When NiCu [P3̄m1, trigonal] is calculated with r2SCAN (remark: metallic, and in good metals electrons carry most of the heat), the B/G is 2.75, the longitudinal speed of sound is 5.47 km/s, the transverse sound velocity is 2.71 km/s, the average sound speed v_avg is 3.04 km/s, the Debye temperature TD is 407 K and the minimum lattice thermal conductivity is 1.2 W/m-K. We ran r2SCAN on Ca₂Pd₃AuAs₄ [P4̄m2, tetragonal] and found that its average Ca Bader charge is 1.47 e, its average Pd Bader charge is -0.42 e, its average Au Bader charge is -0.46 e and its average As Bader charge is -0.30 e. We ran r2SCAN+rVV10 on Au₂GeTe₃ [Imm2, orthorhombic] and found that its cell volume per atom is 29.9 Å³ per atom. When dicobalt diphosphate (Co₂P₂O₇) [P2₁/c, monoclinic] is calculated with r2SCAN+U, the paramagnetic Curie–Weiss temperature is -8.7 K. When Hf2MnGa3 [P63/mmc] is calculated with r2SCAN, the Ga 4p orbital occupancy per atom is 2.4 and the occupied Ga 4p band center relative to the Fermi level is -3.75 eV. We ran r2SCAN on SrLaPdGe2 [C2/m] and found that its imaginary part of the interband dielectric function at 0.5 eV is 22, its imaginary part of the interband dielectric function at 0.75 eV is 16, its imaginary part of the interband dielectric function at 1 eV is 18, its imaginary part of the interband dielectric function at 1.25 eV is 19, its imaginary part of the interband dielectric function at 1.5 eV is 19 and its imaginary part of the interband dielectric function at 2 eV is 14. When Cu₁₀ZnAl₆ [P3̄1m, trigonal] is calculated with r2SCAN, the product of resistivity and electron mean free path along the least favourable axis is 16.4 ×10⁻¹⁶ Ω m². When Rb₂CuPS₄ [Fddd, orthorhombic] is calculated with r2SCAN+rVV10, the effective mass of holes in the a direction is 1.4 mₑ, the effective hole mass along the crystallographic c axis is 1.8 mₑ and the effective mass of holes in the b direction is 6.0 mₑ.